First-principles data

γ-InSe (R3m) with 6.25 % of the Se atoms substituted by P, i.e. 1.1×10²¹ P per cm³, no SOC, bulk layered, periodic neutral dopants at the undoped r2SCAN+rVV10 lattice constants, 3m site beside 3 In, lower half of the layer in z; LAK on r²SCAN+rVV10 geometries (remark: not checked against measurements; another form is close in energy, and other methods may prefer it); energy difference between the valence band edge and the Fermi level (Ev − EF): 0.332 eV; Fermi level position below the conduction band minimum: 1.348 eV
bare AlN(10-10) surface, C atom (in C3H7O; bonded to 3 H and C; C-C 1.52 Å) of reacted iPrOH (split into C3H7O (on Al) and H (on N)), surface concentration Γ = 1.08 nm⁻²; r²SCAN ΔSCF on r²SCAN+rVV10 geometries (remark: not checked against measurements; other products may be lower); carbon 1s binding-energy shift relative to gas-phase (CH3)2CHOH C bonded to 3 H and C, averaged over 2 such atoms: -1.14 eV; initial-state part of the C 1s shift (relative to C bonded to 3 H and C in gaseous iPrOH, a mean over 2 such atoms): -0.06 eV; final-state (screening) part of the C 1s shift (relative to C bonded to 3 H and C in gaseous iPrOH, a mean over 2 such atoms): -1.08 eV